| Compound | Symmetry | System | Theory | Theoretical band gap [eV] |
|---|---|---|---|---|
| SeO2 | Pmc2_1, #26 | +3% uniaxial strain along [010], other dimensions held | LDA | 3.70 |